Computed values

diamond (C), Na_C center, charge -2, spin 1/2, about C3v symmetry, nucleus: C with 4 C at 1.52 to 1.55 Å, 2.23 Å from the atom with the most spin, mean of 3 alike | HSE06 | isotropic ¹³C hyperfine coupling constant 44.9 MHz | dipolar ¹³C hyperfine coupling constant T (A∥ = a_iso + 2T) 4.59 MHz | Voronoi spin population of the atom 0.039 electrons | Ns↑ − Ns↓ in the atom's PAW sphere 0.006 electrons | Np↑ − Np↓ in the atom's PAW sphere 0.021 electrons
4H-CSi (space group P63mc), C_Si–C_i, 4H polytype, charge +1, spin 1/2, on the quasi-cubic site of Si, about Cs symmetry, nucleus: C with 1 C at 1.52 Å and 3 Si at 1.88 to 1.98 Å, 1.52 Å from the atom with the most spin, mean of 2 alike | HSE06 | isotropic ¹³C hyperfine coupling constant -14.9 MHz | dipolar ¹³C hyperfine coupling constant T (A∥ = a_iso + 2T) 3.54 MHz | Voronoi spin population of the atom 0.030 electrons | Ns↑ − Ns↓ in the atom's PAW sphere -0.002 electrons
quartz (O2Si) (space group P3221), C_Si–Zr_Si, charge -1, spin 1/2, about C1 symmetry, nucleus: C with 3 O at 1.31 to 1.38 Å, part of the defect and with the most spin | HSE06 (remark: a lower, rearranged state exists) | isotropic ¹³C hyperfine coupling constant 427 MHz | dipolar ¹³C hyperfine coupling constant T (A∥ = a_iso + 2T) 69.2 MHz | Voronoi spin population of the atom 0.648 electrons | Ns↑ − Ns↓ in the atom's PAW sphere 0.066 electrons | Np↑ − Np↓ in the atom's PAW sphere 0.340 electrons
HfZrO4 (space group Pc), C on O's site next to Y on Hf's site, polar orthorhombic phase, Hf and Zr in alternate (001) planes, charge 0, spin 1/2, on the O site with 2 Hf and 2 Zr at a mean 2.19 Å, about C1 symmetry, nucleus: C with 1 O at 1.43 Å, 2 Zr at 2.22 to 2.25 Å, 1 Hf at 2.41 Å and 1 Y at 2.61 Å, part of the defect and with the most spin | r2SCAN on HSE06 geometries (remark: this charge is never the stable one; in a test radical the isotropic part was over 25% off the all-electron value) | isotropic ¹³C hyperfine coupling constant 121 MHz | dipolar ¹³C hyperfine coupling constant T (A∥ = a_iso + 2T) 65.9 MHz
wurtzite AlN, C_N–C_N, charge +1, spin 1/2, about Cs symmetry, nucleus: C with 1 C at 1.61 Å and 4 Al at 1.87 to 2.30 Å, part of the defect and with the most spin, mean of 2 alike | DD-PBE0 on HSE06 geometries (remark: this charge is never the stable one) | isotropic ¹³C hyperfine coupling constant 14.6 MHz | dipolar ¹³C hyperfine coupling constant T (A∥ = a_iso + 2T) 30.8 MHz | Voronoi spin population of the atom 0.318 electrons